Formula  Symmetry  Case  Method  Remark  Result
CuAl₂  I4/mcm, no. 140  Fe dissolved, element-rich limits at μ_i = μ_i(pure element) or where a vacancy formation energy reaches zero, other compounds neglected  optB86b-vdW on r2SCAN geometries  the same calculation in r2SCAN missed its lab check; this route is in doubt  equilibrium activation energy for diffusion by the Al vacancy mechanism, relative to its most stable site (Cu-rich limit) 2.77 eV; Al-rich equilibrium activation enthalpy of diffusion via V_Al, with its most stable site as the zero of energy 3.73 eV
Al₃Sc  Pm3̄m, no. 221  Mn dissolved, element-rich limits at μ_i = μ_i(pure element) or where a vacancy formation energy reaches zero, other compounds neglected  optB86b-vdW on r2SCAN geometries  the same calculation in r2SCAN missed its lab check  Al-rich equilibrium activation enthalpy of diffusion via V_Al, with its most stable site as the zero of energy 3.19 eV; equilibrium activation energy for diffusion by the Al vacancy mechanism, relative to its most stable site (Sc-rich limit) 2.14 eV
TiAl3  I4/mmm  dissolved Li, rich limits set by the pure elements or spontaneous vacancies, ignoring other compounds  RPBE on r2SCAN geometries  the same calculation in r2SCAN missed its lab check; this route is in doubt  equilibrium activation energy for diffusion by the Al vacancy mechanism, relative to its most stable site (Ti-rich limit) 2.63 eV; Al-rich equilibrium activation enthalpy of diffusion via V_Al, with its most stable site as the zero of energy 4.28 eV